HSE06 on r2SCAN geometries run on non-crystalline In–Ga–Zn oxide with [In]:[Ga]:[Zn] = 2:1:1, O atom (bonded to 2 In and 2 Zn; 3.03 Å from the defect) at an O vacancy (charge 0; the missing O was bonded to 2 In and 1 Ga; nearest metals Ga at 1.6 Å, In at 1.9 Å, In at 2.6 Å, Zn at 2.7 Å and Zn at 2.9 Å) (remark: such values missed their lab check; a learned potential made the glass) finished: NQCC C_Q for ¹⁷O = 1.93 MHz
r2SCAN+rVV10 run on layered hexagonal (held flat) AlN with B on 8.33% of the cation sites, clamped to the wurtzite phase's (0001) plane at +1% biaxial strain, one quasi-random Al44B4N48 cell finished: effective coordination number (ECN) of Al = 3.6, average bond distance of Al to its bonded neighbors = 1.842 Å, effective coordination number (ECN) of B = 3.0, average bond distance of B to its bonded neighbors = 1.502 Å, effective coordination number (ECN) of N = 3.1, average bond distance of N to its bonded neighbors = 1.768 Å
HSE06 (partly with r2SCAN force constants) + T-matrix and Boltzmann transport run on 3C-carborundum, H dopant on a C site (HC), charge state +1, off-site H (interstitial–vacancy-like), free-carrier scattering neglected, defect concentration 1×10²⁰ cm⁻³ (remark: the same calculation in r2SCAN missed its lab check on dopants that give free carriers; the defect's scattering is probably a little low; may not be converged in the phonon mesh; from a small supercell, whose images affect the defect strongly) finished: thermal conductivity (lattice part, 200 K) = 242 W/mK, thermal conductivity (lattice part, 400 K) = 153 W/mK, thermal conductivity (lattice part, 600 K) = 115 W/mK
r2SCAN+rVV10 run on model SiOCH: methylated a-SiO2, 2.8 Si-CH3 nm⁻², 1.4 OH nm⁻², reaction O-H* + Ru(cymene)(chd) → O-Ru(chd)(cymene·H)* (Ru(cymene)(chd) = (1,3-cyclohexadiene)(p-cymene)ruthenium) at a full inhibitor layer of (dimethylamino)trimethylsilane (bound by SiMe3(NMe2) + H* → SiC3H9* + C2H7N; 0.7 per nm²), cell footprint 1.45 nm² (remark: not checked against measurements; one patch of a glass that a learned potential made; the slab may have a lower form) finished: adsorbed-product state energy with respect to the isolated reactants = 0.51 eV
PBEsol (partly with r2SCAN force constants) + T-matrix and Boltzmann transport run on bixbyite In2O3 in Ia-3, interstitial B, charge +3, no free-carrier scattering, 1e20 defects/cm³ (remark: the same calculation in r2SCAN missed its lab check on dopants that give free carriers; the defect's scattering is probably a little low) finished: relative reduction in κph (300 K) = 28 %, extra thermal resistivity at T = 300 K = 30 m K/kW
HSE06 on r2SCAN geometries run on low-density amorphous InGaZnO4 (5.24 g/cm³), O atom (bonded to 2 In and 1 Ga at 1.82 to 2.14 Å), melt-quench model no. 7, without defects (remark: such values missed their lab check; a learned potential made the glass) finished: NQCC C_Q for ¹⁷O = 6.13 MHz
r2SCAN + Landauer transport run on P substituted for Si at the (011) twin boundary in TiSi2 (C54 structure), coverage of 0.88 solute atoms per nm², with c the longest axis and a the shortest (remark: this method missed its lab check on pure metals' clean boundaries; the solute hardly binds there; the solute's site lies off the boundary plane; may not be converged) finished: increase in resistance-area product over the clean boundary = 0.022 fΩ m², RA product = 0.849 fΩ m², average reflection probability R = 34.2 %, specific Landauer conductance (per unit area) = 0.4027 ×10¹⁵ S/m²
RPBE on rescaled rev-vdW-DF2 geometries run on Cu in place of one Co atom 0.1 Å below the Co/Si-terminated CoSi(100) surface (remark: the same calculation in rev-vdW-DF2 missed its lab check on pure metals; the clean slab may be magnetic) finished: reaction energy for substituting Cu for Co, consuming solid Cu and forming ferromagnetic solid Co = 0.33 eV
r2SCAN+rVV10 run on shorted metal-ferroelectric-metal structure of Pca2_1 Hf0.5Zr0.5O2(001) with Ti-terminated TiB2(0001) as top and bottom electrodes, 8-cation-layer film, cation-ordered, TiB2 electrodes (AlB2 structure) strained to the film's lattice, monodomain, sharp interfaces, polarization referenced to the cubic fluorite phase (remark: not checked against measurements; a band edge is near the Fermi level in r2SCAN+rVV10, so carriers may spill into the film) finished: Pz(film center)/Pz(bulk) = 88 %
RPBE//r2SCAN+rVV10 run on monoclinic ZrO2(-111) ALD starting surface with 4.5 bridging hydroxyls (OH) per nm², reaction O-HfCl3* + H2O → O-HfCl2(OH)* + HCl (co-reactant's ligand exchange; following O-H* + HfCl4 → O-HfCl3* + HCl; the grafted Hf is bonded to two O and one OH of the surface), cell cross-section 1.33 nm² parallel to the surface (remark: r2SCAN+rVV10 missed its lab check on barriers; a higher saddle may lie on the way; a lower path may exist; the barrier may be largely the molecule's release from another site; the products lie above the transition state; the saddle covers only part of the step) finished: activation barrier from the adsorbed state = 0.93 eV, apparent barrier referenced to separated reactants = 0.22 eV, Ea,overall incl. desorption (largest energy increase from any state to a later one) = 1.13 eV
BEEF-vdW on rescaled rev-vdW-DF2 geometries run on Zn in place of one Mo atom 1.1 Å below the Si-terminated tetragonal MoSi2(112) surface, Zn relaxes off the site (remark: the same calculation in rev-vdW-DF2 missed its lab check on pure metals; metastable, as a structure with a displaced host atom lies lower) finished: substitution energy of Zn for Mo relative to bulk Zn and bulk Mo = 2.78 eV, ΔE_seg (this site minus the equivalent site at 5.0 Å depth) = -0.69 eV
rev-vdW-DF2//r2SCAN+rVV10 run on clean Mo(110), reaction Ru(EtCp)(dmpd) → Ru(EtCp)* + dmpd* (Ru(EtCp)(dmpd) = (2,4-dimethylpentadienyl)(ethylcyclopentadienyl)ruthenium), cell footprint 1.12 nm² (remark: r2SCAN+rVV10 missed its lab check on barriers; a higher saddle may lie on the way; crowded by its periodic images; the adsorbed molecule has a nearly broken bond) finished: Ea from the adsorbed state = 0.84 eV
ωB97M-V/C-PCM//B3LYP-D4 with no outer waters run on reaction [CrF(H2O)5]²⁺(aq) + F⁻(aq) ⇌ [CrF2(H2O)4]⁺(aq) + H2O (remark: the same calculation in ωB97M-V/SMD missed its lab check) finished: common logarithm of the equilibrium binding constant at 25 °C = 25.9
HSE06 run on Ga dangling bond back-bonded to three N atoms near the SiO2/GaN(1-100) interface, GaN side of interface 2, d = 0.7 Å (remark: one site in one model; this method failed its lab check on Si and SiC) finished: vertical CTL from q = +1 to q = 0 with respect to the GaN VBM = 3.75 eV, lattice relaxation energy following the vertical +1 → 0 transition = 0.84 eV, vertical CTL from q = 0 to q = +1 with respect to the GaN VBM = 1.80 eV, lattice relaxation energy following the vertical 0 → +1 transition = 1.11 eV, configuration coordinate displacement ΔQ for the +1/0 transition = 3.6 amu^½ Å
LAK run on LaNiBN in No. 129, at the r2SCAN equilibrium geometry finished: average Fermi velocity = 5.38 ×10⁵ m/s
r2SCAN-D4//ωB97X-D3(BJ) run on gas-phase ion-pair formation e⁻ + SbH2(OMe) → SbH2⁻ + OCH3⁺ (rearranged) + e⁻ (remark: not checked against measurements) finished: thermochemical threshold at 0 K = 8.67 eV
LAK run on YPdGa2 in No. 63, structure optimized with r2SCAN, axes chosen so that b > c > a finished: average Fermi velocity = 6.44 ×10⁵ m/s
HSE06-D3(BJ)//r2SCAN+rVV10 run on a-Ta2O5 with a surface OH coverage of 4.7 per nm², reaction C4H12NOSi* + H2 → C4H13NOSi + H* at a full inhibitor layer of bis(dimethylamino)dimethylsilane (bound by SiMe2(NMe2)2 + H* → SiC4H12N* + C2H7N; 3.1 per nm²), cell footprint 1.27 nm² (remark: r2SCAN+rVV10 missed its lab check on layers' densities and losses; an unconfirmed saddle; one patch of a glass that a learned potential made; the slab has a lower form) finished: Ea from the adsorbed state = 1.56 eV, transition-state energy referenced to the reactants at infinite separation = 1.51 eV
r2SCAN on r2SCAN+rVV10 geometries run on hexagonal WSe2 (2H, P63/mmc) with 12.5% Ta occupancy of the W site (2.0×10²¹ Ta atoms/cm³), layered crystal in bulk form, neutral dopant superlattice, r2SCAN+rVV10 cell parameters of the undoped host, SOC excluded (remark: the same calculation in HSE06 missed its lab check) finished: m_opt (pristine host, rigid-band model, equal hole density) = 0.904 m_0, unscreened ħω_p (undoped host, rigid bands, same hole concentration) = 1.75 eV
rev-vdW-DF2//r2SCAN+rVV10 run on amorphous Si3N4 with 4.3 NH2 and 4.3 NH per nm², reaction N-[C2H6ClSi]* + HfCl4 → N-HfCl3* + [C2H6ClSi]Cl at a full inhibitor layer of dichlorodimethylsilane (bound by SiMe2Cl2 + H* → SiC2H6Cl* + HCl; 2.6 per nm²), less one molecule per cell,, 1.16 nm² cell (remark: not checked against measurements; its edge-sharing tetrahedra may be unusually reactive; one patch of a glass that a learned potential made; the slab has a lower form) finished: reaction energy from the separated reactants to the separated products = 0.57 eV
rev-vdW-DF2 run on solid Ga(C3H9As)I3 (C3H9As has SMILES C[As](C)C), molecular crystal, space group P-1 finished: average gallium–iodine bond length = 2.568 Å, average gallium–arsenic bond length = 2.489 Å, closest approach of iodine and hydrogen atoms in different molecules = 3.21 Å, closest approach of iodine and carbon atoms in different molecules = 3.83 Å, shortest nonbonded I...I distance between molecules = 4.26 Å
binary-encounter-Bethe (BEB) theory on Hartree-Fock orbitals with an ωB97M-V threshold run on gaseous MnI(CO)3, name: tricarbonyliodomanganese (remark: not checked against measurements; its ionization threshold is unsure; Hartree-Fock's electronic state may differ from DFT's; a ground state's spin is unsure) finished: ionization rate constant Kiz for Maxwellian electrons at Te = 2 eV = 7.4e-16 m³/s, ionization rate constant Kiz for Maxwellian electrons at Te = 3 eV = 4.7e-15 m³/s, ionization rate constant Kiz for Maxwellian electrons at Te = 5 eV = 2.4e-14 m³/s, ionization rate constant Kiz for Maxwellian electrons at Te = 10 eV = 1.1e-13 m³/s
harmonic transition-state theory on RPBE//rev-vdW-DF2 run on Br loss from adsorbed MoO2(NH)Br to give MoO2(NH)* and Br* on β-Mo2N(001) with Mo/N termination (remark: the program warned about an electronic state) finished: log10(kf/s⁻¹) at 200 °C = 11.9, log10(kf/s⁻¹) at 300 °C = 12.1, log10(kf/s⁻¹) at 400 °C = 12.2, log10(k_rev/s⁻¹) at 300 °C, per site at unit coverages = 10.7
r2SCAN + Boltzmann transport run on Al-terminated CsCl-type NiAl(100) roughened by a compact island of about half a monolayer of its own atoms, cell cross-section parallel to the surface: 131 Å² (remark: this method missed its lab check on pure metals) finished: non-specularity 1 − p of electron scattering (0 if specular) = 0.856, thickness-normalized surface resistivity contribution, Δρ·t per surface, thick film = 9.73 μΩ cm nm
PBEsol + Boltzmann transport with a constant relaxation time run on Cu3Au-type ScIr3, at the r2SCAN equilibrium geometry (remark: the same calculation in r2SCAN missed its lab check on Hall coefficients for a constant mean free path) finished: low-field Hall coefficient R0 at T = 295 K = 1.28 ×10⁻¹⁰ m³/C
TASK run on C vacancy near the interface of SiO2 on 4H-SiC(11-20), at a depth of 2.2 Å in the 4H-SiC from interface 2, site bound to 4 Si (remark: one site in one model; the defect moves or rebonds away from this site; the same calculation in HSE06 missed its lab check) finished: U_eff (q = +1) = 1.97 eV
r2SCAN+rVV10 run on LaF3(0001), reaction La* + 3 F* + 2 HCOOH(g) → La vacancy + LaF(HCOO)2(g) + 2 HF(g) at a top La atom (originally bonded to 9 F), simulation cell with a 1.33 nm² cross-section parallel to the surface (remark: this method missed its lab check on which materials etch) finished: overall reaction energy per atom removed = 6.05 eV
RPBE//rev-vdW-DF2 run on the reaction 7/3 Al(CH3CH(CH2)CH3)3(g) + 1/3 [CuI]3(g) → CuAl2(s) + 1/3 AlI3(g) + 7 CH3C(CH2)CH3(g) + 7/2 H2(g) (remark: this method missed its lab check, putting depositions too far uphill) finished: electronic energy of reaction = 2.21 eV, free energy of reaction, ΔGr, at 200 °C and a partial pressure of 1 bar for each gas = -4.46 eV, free energy of reaction, ΔGr, at 300 °C and a partial pressure of 1 bar for each gas = -5.64 eV, free energy of reaction, ΔGr, at 400 °C and a partial pressure of 1 bar for each gas = -6.83 eV
HSE06 run on O interstitial in amorphous In-Ga-O (In:Ga = 1:5), at a site where it rests at charge 0 as a peroxide ion, with O bonded to Ga at 2.00 Å, Ga at 2.02 Å, and O bonded to Ga at 1.86 Å, In at 2.52 Å, Fermi level at the conduction band minimum, against ½O2 (remark: a learned potential made the glass; not checked against measurements, and a related check on crystals missed; a single hole may be bound too weakly; one site in one model) finished: defect formation energy, q = -1 = 0.27 eV
r2SCAN-D4//ωB97X-D3(BJ) run on gas-phase dissociative ionization e⁻ + ZnCl(StBu) → ZnCl + StBu⁺ (rearranged) + 2 e⁻ (remark: not checked against measurements) finished: thermochemical threshold at 0 K = 9.57 eV
PW6B95-D3(BJ)//ωB97X-D3(BJ) run on product complex of the vapor-phase ligand redistribution MoO2I2 + Al(CH3)3 → MoO2(CH3)I + Al(CH3)2I, S = 0 (remark: not checked against measurements) finished: enthalpy minus the summed enthalpies of the isolated reactants, all at 298 K = -126.0 kJ mol⁻¹
TASK run on V_O complex with 2 N replacing 2 neighboring O, near the a-Al2O3/a-InGaZn4O7 interface, distance from interface 1 into the amorphous Al2O3: 0.2 Å (remark: one site in one model; one charge is only metastable; includes a wider rearrangement of the stack; the same calculation in HSE06 missed its lab check) finished: thermodynamic transition level ε(0/-1) relative to the valence band maximum of amorphous InGaZn4O7 = 3.39 eV